- SrPdH6 (R-3m): DSH onset energy of strong light absorption (abs. coeff. 10/μm) 4.022 eV, optical reflectance for 589 nm light 14.90 %, optical constant n at 589 nm 2.258, Im(ñ) at 589 nm 0.000, optical constant n at 193 nm 1.752, Im(ñ) at 193 nm 1.306
- CZGeS (Cu2ZnGeS4) (Ama2): DFT (PBEsol) onset energy of strong light absorption (abs. coeff. 10/μm) 1.333 eV, optical reflectance for 589 nm light 28.57 %, optical constant n at 589 nm 3.029, Im(ñ) at 589 nm 0.854, optical constant n at 193 nm 2.288, Im(ñ) at 193 nm 2.096 [measured: Cu2ZnGeS4 (phase not stated): refractive index 2.65 (at 886 nm, at photon energy 1.4 eV)]
- H2Ca2O3 (P-3m1): r²SCAN+rVV10 onset energy of strong light absorption (abs. coeff. 10/μm) 5.601 eV, optical reflectance for 589 nm light 7.167 %, optical constant n at 589 nm 1.731, Im(ñ) at 589 nm 0.000, optical constant n at 193 nm 1.902, Im(ñ) at 193 nm 0.444
- auric chloride (AuCl3) (P2_1/c), under biaxial strain of +2.25% in the (001) plane, other dimensions fixed: r²SCAN+D3(BJ) onset energy of strong light absorption (abs. coeff. 10/μm) 1.902 eV, optical reflectance for 589 nm light 26.86 %, optical constant n at 589 nm 2.736, Im(ñ) at 589 nm 1.004, optical constant n at 193 nm 1.673, Im(ñ) at 193 nm 0.455
- YAlPAs (Cm): r2SCAN meta-GGA onset energy of strong light absorption (abs. coeff. 10/μm) 1.791 eV, optical reflectance for 589 nm light 37.94 %, optical constant n at 589 nm 4.068, Im(ñ) at 589 nm 0.731, optical constant n at 193 nm 1.626, Im(ñ) at 193 nm 2.318
- K3Ag3SbAs (R3m), external pressure of 1.5 GPa: HSE06 hybrid DFT onset energy of strong light absorption (abs. coeff. 10/μm) 2.267 eV, optical reflectance for 589 nm light 29.92 %, optical constant n at 589 nm 3.368, Im(ñ) at 589 nm 0.380, optical constant n at 193 nm 1.008, Im(ñ) at 193 nm 1.296
- Ga2Al4Sb5P (P3m1): HSE06 hybrid DFT onset energy of strong light absorption (abs. coeff. 10/μm) 2.616 eV, optical reflectance for 589 nm light 33.41 %, optical constant n at 589 nm 3.733, Im(ñ) at 589 nm 0.151, optical constant n at 193 nm 1.003, Im(ñ) at 193 nm 2.626
- As4Se2S3 (C2/c): r²SCAN-L onset energy of strong light absorption (abs. coeff. 10/μm) 1.692 eV, optical reflectance for 589 nm light 35.90 %, optical constant n at 589 nm 3.717, optical constant n at 193 nm 1.809, Im(ñ) at 193 nm 1.776
- ScGeIO6 (P312): M05 (remark: doubtful: the cell's symmetry or starting geometry may have kept it from a lower structure) onset energy of strong light absorption (abs. coeff. 10/μm) 4.274 eV, optical reflectance for 589 nm light 11.94 %, optical constant n at 589 nm 2.056, Im(ñ) at 589 nm 0.000, optical constant n at 193 nm 2.671, Im(ñ) at 193 nm 0.263
- magnesium telluride (MgTe) (P4_2/mnm), -0.5% strain applied along the [100] axis: DFT (PBEsol) onset energy of strong light absorption (abs. coeff. 10/μm) 3.300 eV, optical reflectance for 589 nm light 21.03 %, optical constant n at 589 nm 2.694, Im(ñ) at 589 nm 0.000, optical constant n at 193 nm 1.412, Im(ñ) at 193 nm 2.333
- SnGe2SiSe8 (P-4): DFT (PBEsol) onset energy of strong light absorption (abs. coeff. 10/μm) 1.982 eV, optical reflectance for 589 nm light 36.91 %, optical constant n at 589 nm 3.898, Im(ñ) at 589 nm 0.850, optical constant n at 193 nm 1.782, Im(ñ) at 193 nm 2.002
- AgH4WNS4 (I-4): HSE06+D3 onset energy of strong light absorption (abs. coeff. 10/μm) 2.876 eV, optical reflectance for 589 nm light 18.78 %, optical constant n at 589 nm 2.529, Im(ñ) at 589 nm 0.000, optical constant n at 193 nm 2.159, Im(ñ) at 193 nm 1.270